crystal; space group; method; result
Ba4AgGe3; Pmm2; DFT-r2SCAN; "5p orbital population per Ba atom (occupied states) 6.0; occupied Ba 5p band centre relative to E_F -14.11 eV; 4d orbital population per Ag atom (occupied states) 9.8; occupied Ag 4d band centre relative to E_F -4.93 eV; 4s orbital population per Ge atom (occupied states) 1.7; occupied Ge 4s band centre relative to E_F -7.88 eV"
Ca2Zn3Ge; Pmc2_1; DFT-r2SCAN; "3d orbital population per Zn atom (occupied states) 10; occupied Zn 3d band centre relative to E_F -7.49 eV; 4s orbital population per Ge atom (occupied states) 1.7; occupied Ge 4s band centre relative to E_F -8.56 eV; 4p orbital population per Ge atom (occupied states) 4.3; occupied Ge 4p band centre relative to E_F -2.46 eV"
Bi6UO12; R-3; DFT-r2SCAN; "5f orbital population per U atom (occupied states) 2.4; centre of gravity of the occupied U 5f states with respect to the top of the valence band -2.05 eV; 2p orbital population per O atom (occupied states) 4.9; centre of gravity of the occupied O 2p states with respect to the top of the valence band -2.32 eV"
Sc5Sn2Bi2; Cmce; DFT-r2SCAN; "6s orbital population per Bi atom (occupied states) 1.7; occupied Bi 6s band centre relative to E_F -11.39 eV; 6p orbital population per Bi atom (occupied states) 4.0; occupied Bi 6p band centre relative to E_F -2.90 eV"
Nb2S3; P2_1/m; DFT-r2SCAN; "4d orbital population per Nb atom (occupied states) 4.1; occupied Nb 4d band centre relative to E_F -3.22 eV; 3p orbital population per S atom (occupied states) 4.4; occupied S 3p band centre relative to E_F -4.23 eV"
Sr2YPd3Sb4; P-4m2; r²SCAN+rVV10; "5p orbital population per Sb atom (occupied states) 3.8; occupied Sb 5p band centre relative to E_F -2.92 eV"
Li2TcGaH6; Cm; DFT-r2SCAN; "4d orbital population per Tc atom (occupied states) 6.4; centre of gravity of the occupied Tc 4d states with respect to the top of the valence band -2.27 eV; 4s orbital population per Ga atom (occupied states) 1.3; centre of gravity of the occupied Ga 4s states with respect to the top of the valence band -5.07 eV; 4p orbital population per Ga atom (occupied states) 1.7; centre of gravity of the occupied Ga 4p states with respect to the top of the valence band -2.54 eV"
BaAc2NpN5; Immm; DFT-r2SCAN; "6d orbital population per Np atom (occupied states) 1.9; centre of gravity of the occupied Np 6d states with respect to the top of the valence band -3.25 eV; 5f orbital population per Np atom (occupied states) 3.8; centre of gravity of the occupied Np 5f states with respect to the top of the valence band -1.96 eV; 2p orbital population per N atom (occupied states) 3.8; centre of gravity of the occupied N 2p states with respect to the top of the valence band -2.09 eV"
Zr2GeN; P63/mmc; DFT-r2SCAN; "4d orbital population per Zr atom (occupied states) 2.8; occupied Zr 4d band centre relative to E_F -3.15 eV; 4s orbital population per Ge atom (occupied states) 1.4; occupied Ge 4s band centre relative to E_F -8.85 eV; 4p orbital population per Ge atom (occupied states) 2.8; occupied Ge 4p band centre relative to E_F -3.01 eV"
KBaHgBi; F-43m; r²SCAN+rVV10; "6s orbital population per Bi atom (occupied states) 1.8; centre of gravity of the occupied Bi 6s states with respect to the top of the valence band -9.50 eV; 6p orbital population per Bi atom (occupied states) 4.7; centre of gravity of the occupied Bi 6p states with respect to the top of the valence band -0.82 eV"
GaGeO3; P-31m; DFT-r2SCAN; "4p orbital population per Ge atom (occupied states) 1.3; centre of gravity of the occupied Ge 4p states with respect to the top of the valence band -4.03 eV; 2p orbital population per O atom (occupied states) 5.0; centre of gravity of the occupied O 2p states with respect to the top of the valence band -2.93 eV"
Rb2HgZn2Cl6; P-1; r²SCAN+rVV10; "3p orbital population per Cl atom (occupied states) 5.7; centre of gravity of the occupied Cl 3p states with respect to the top of the valence band -2.03 eV"